DFT (LDA) run on orthorhombic chlorine(V) fluoride (space group Cmc21) (remark: doubtful) finished: hole effective mass (harmonic mean over directions) = 3.514 m_0
DFT-r2SCAN run on rutile nickelous fluoride (space group P42/mnm) (remark: not the ground state) finished: hole effective mass (harmonic mean over directions) = 4.226 m_0, maximum local spin moment = 1.772 μ_B [experimental value: ordered moment 2 μB (rutile, for Ni)]
r2SCAN+rVV10 run on LiCuIn2Se2S2 (space group C2) finished: hole effective mass (harmonic mean over directions) = 0.477 m_0
DFT-HSE06 run on tetragonal potassium metaniobate, +1% (110) biaxial strain (remark: doubtful) finished: hole effective mass (harmonic mean over directions) = 1.432 m_0
rVV10 run on monoclinic C6H4S4 (space group P21/c), pressure: 1.5 GPa finished: hole effective mass (harmonic mean over directions) = 1.765 m_0
rVV10 run on C2H6Cl5TaTe (space group Cmc21), at 2 GPa finished: hole effective mass (harmonic mean over directions) = 1.279 m_0
TASK run on rhombohedral Mg2YBiO6 (space group R3) (remark: doubtful) finished: hole effective mass (harmonic mean over directions) = 4.309 m_0
DFT-r2SCAN run on orthorhombic calcium zirconium trioxide (space group Amm2) finished: hole effective mass (harmonic mean over directions) = 1.548 m_0, median optical transition energy = 8.326 eV
DFT-PBEsol run on ScCa2TaO6 (space group Fm-3m) (remark: doubtful) finished: hole effective mass (harmonic mean over directions) = 1.251 m_0
DFT-r2SCAN run on orthorhombic Y3NbO7 (space group Cmcm), (001)-plane biaxial strain: +2.4%, cell clamped out of plane finished: hole effective mass (harmonic mean over directions) = 1.927 m_0, energy relative to the unstrained structure = 15.32 meV per atom, direction-averaged in-plane stress σip (positive for tension) = 7.353 GPa
GAM run on tetragonal Ba2OTe (space group P4/nmm), -3% (001) biaxial strain finished: hole effective mass (harmonic mean over directions) = 0.491 m_0, median optical transition energy = 5.033 eV, energy relative to the unstrained structure = 19.19 meV per atom, direction-averaged in-plane stress σip (positive for tension) = -3.043 GPa
rVV10 run on hexagonal InB2N3 (space group P63/m), pressure: 3 GPa (remark: doubtful) finished: hole effective mass (harmonic mean over directions) = 1.623 m_0
HSE06+D3 run on monoclinic C6H9BrN2S2 (space group C2/c) (remark: doubtful) finished: hole effective mass (harmonic mean over directions) = 6.708 m_0
DFT-r2SCAN run on Au2SiSe3 (space group Cmc21) finished: hole effective mass (harmonic mean over directions) = 0.792 m_0
DFT-PBEsol run on Mg2CdZnTe4 (space group I-42m), +1% biaxial strain in the (001) plane finished: hole effective mass (harmonic mean over directions) = 0.358 m_0, energy relative to the unstrained structure = 0.758 meV per atom, direction-averaged in-plane stress σip (positive for tension) = 0.399 GPa
DFT-PBEsol run on hexagonal NaCaLuH6 (space group P-6) finished: hole effective mass (harmonic mean over directions) = 1.412 m_0, Voigt–Reuss–Hill shear modulus = 39.55 GPa, Young's modulus E in the Hill approximation = 95.05 GPa, C11 = 97.10 GPa, C12 = 27.38 GPa
GLLB-SC run on tetragonal germanium disulphide (space group I-42d), +2% (100) biaxial strain (remark: doubtful) finished: hole effective mass (harmonic mean over directions) = 0.783 m_0
DFT-PBEsol run on monoclinic YSc2AlN4 (space group Cm) (remark: doubtful: the gap is so narrow that the bands may be inverted) finished: hole effective mass (harmonic mean over directions) = 0.472 m_0
DFT-r2SCAN run on orthorhombic Ga4AlN2As3 (space group Imm2) (remark: doubtful) finished: hole effective mass (harmonic mean over directions) = 0.156 m_0
r2SCAN+rVV10 run on monoclinic C3H6O (space group P21/c), pressure: 6 GPa (remark: doubtful) finished: hole effective mass (harmonic mean over directions) = 3.470 m_0
vdW-DF run on monoclinic elemental sulfur (space group P21/c), pressure: 4 GPa finished: hole effective mass (harmonic mean over directions) = 1.109 m_0
r2SCAN+D3(BJ) run on monoclinic SbAs3Se6 (space group P21/m), ε_[100] = +1.6%, uniaxial finished: hole effective mass (harmonic mean over directions) = 0.532 m_0, energy relative to the unstrained structure = 0.532 meV per atom, longitudinal stress in uniaxial tension (+) or compression (−) = 0.433 GPa
AM05 run on monoclinic Pb3STeSe (space group C2/m), -1.2% (100) biaxial strain finished: hole effective mass (harmonic mean over directions) = 0.123 m_0
r2SCAN-L run on tetragonal Cu2ZnHfS4 (space group I-4) (remark: doubtful) finished: hole effective mass (harmonic mean over directions) = 1.710 m_0